ZrTi4N5 in I4/m, -4.5% uniaxial strain along [100] by GGA-PBEsol => volume 9.6 Å^3/atom